| formula | space group | case | functional | remark | result |
|---|---|---|---|---|---|
| amorphous HfO₂ with an unpassivated surface | - | reaction Hf* + 4 Hhfac(g) → Hf vacancy holding 4 H + Hf(hfac)4(g) at a top Hf atom (originally bonded to 5 O), lateral cell area of 1.19 nm² | HSE06-D3(BJ)//r2SCAN+rVV10 | r2SCAN+rVV10 missed its lab check on which materials etch; one patch of a glass that a learned potential made | total reaction energy per atom removed -4.13 eV |
| Zr2Si | I4/mcm | interstitial Zr | RPBE + transition-state theory with r2SCAN vibrations | the same calculation in r2SCAN missed its lab check on diffusion in compounds; a lower path may exist | log10 D_defect (cm²/s) at 300 °C, in-plane (⊥ c) -4.2 |
| zincblende Al₀.₇₅Sc₀.₂₅N with 4.17% of the cations replaced by Mg and 4.17% of the anions by O | - | relaxed lattice parameters and positions (zero stress), one Al₃₄Sc₁₂Mg₂N₄₆O₂ SQS, no configurational averaging | r2SCAN | not checked against measurements | a lattice parameter 4.505 Å |
| Si(111), with one H on each top Si atom, then modified (added HCl: 2.6 per nm²) | - | recoil ejection of Cl from the surface, kick along the outward normal to the Cl atom, which has 1 Cl-Si bond to the surface and is outermost, 1.15 nm² cell at 0 K | r2SCAN molecular dynamics | not checked against measurements | residual outward E_trans of escaped Cl₃Si (est., E_recoil = 3.997 eV) 0.05 eV; residual outward E_trans of escaped Cl₃Si (est., E_recoil = 4.892 eV) 0.52 eV; residual outward E_trans of escaped Cl₃Si (est., E_recoil = 6.16 eV) 0.64 eV; residual outward E_trans of escaped Cl₃Si (est., E_recoil = 6.499 eV) 0.55 eV |
| wz-AlN:Ga,Lu with 12.5% Ga and 12.5% Lu as percentages of all cation sites | - | relaxed lattice parameters and positions (zero stress), one Al₃₆Ga₆Lu₆N₄₈ SQS, no configurational averaging | HSE06 | this method missed its lab check | calculated band gap Eg (counting any defect levels) 4.68 eV |
| supported Pd_6 cluster on hydroxylated α-Al₂O₃(0001) at a bridging-OH density of 15.3 nm⁻² | - | lowest-energy structure found, unreacted with the surface | rev-vdW-DF2 | the same calculation in r2SCAN+rVV10 missed its lab check; may include a change of the surface itself; a cluster changed between flat and heaped in this method; the flat form may be barely stable, or a saddle; the flat form isn't level | binding energy per atom relative to isolated adatoms (positive = bound) 1.10 eV; dissociation energy for loss of one atom as an isolated adatom 1.52 eV; formation energy per atom with respect to bulk metal 1.70 eV; binding energy per atom relative to free atoms (positive = bound) 2.32 eV; dissociation energy into adsorbed 4-atom and 2-atom clusters 2.71 eV; dissociation energy into adsorbed 3-atom and 3-atom clusters 3.07 eV |
| polar orthorhombic (Pca21) HfO2 with Al on 6.25% of the cation sites, Ce on 3.12% of the cation sites and compensating vacancies on 1.56% of the O sites | - | stress-free, one quasi-random Hf29Al2CeO63 cell | r2SCAN+rVV10 | not checked against measurements | a lattice parameter 5.229 Å; b-axis length 5.013 Å; c lattice parameter 5.032 Å |
| the aqueous cleavage of the Al-N bond of Al(OH)2(H2O)-NHAl(OH)2(H2O) (a cluster model of AlN) by HO2⁻ (keeping its O-O bond) | - | 3 further explicit waters, etchant at 1 mol/L, a path on which the metal first binds the new group | ωB97M-V/SMD//B3LYP-D4 | this method missed its lab check; includes the metal's uptake of water; the metal may hold too few waters; forms with a further bridge, which can be much lower, were left out | G(reactant complex) − G(separated reactants) at 25 °C -57.7 kJ mol⁻¹; Gibbs activation energy ΔG‡ of TS1 measured from the separate reactants (2 H transfers with formation of the Al-O bond, 25 °C) -2.2 kJ mol⁻¹; Gibbs free energy of the intermediate (bond intact, new non-water ligand on the metal) relative to the separated reactants at 25 °C -48.0 kJ mol⁻¹; G(TS2) − G(separated reactants) for the Al–N bond-breaking step at 25 °C 7.6 kJ mol⁻¹; relative Gibbs energy of the post-reaction complex (25 °C, separated reactants as zero) -79.9 kJ mol⁻¹ |
| an isolated pair of neutral O and In atoms | - | lowest electronic state found, classical scattering by the repulsive part of the potential, O striking In at rest, by laboratory energy | scalar-relativistic r2SCAN | not checked against measurements | elastic stopping cross section at 114 eV 72.9 eV Å²; elastic stopping cross section at 342 eV 128 eV Å²; elastic stopping cross section at 1139 eV 214 eV Å²; elastic stopping cross section at 3418 eV 292 eV Å² |
| amorphous-phase Si₃N₄ | - | - | HSE06 on r2SCAN+rVV10 cells | a learned potential made the glass | calculated HOMO-LUMO gap, band tails counted 4.31 eV |
| (CH₃)₂NNH₂ adsorbate on an ε-TaN(101̄1) slab with N termination | - | - | rev-vdW-DF2 | - | nearest surface Ta distance from adsorbate N 2.31 Å; r(C–N) within the adsorbate 1.48 Å; N-N bond length of the adsorbed species 1.46 Å |
| wz-GaN:Li,Ta with 12.5% Li and 12.5% Ta as percentages of all cation sites | - | relaxed lattice parameters and positions (zero stress), one Ga₃₆Li₆Ta₆N₄₈ SQS, no configurational averaging | LDA | the same calculation in HSE06 missed its lab check | calculated band gap Eg (counting any defect levels) 0.45 eV |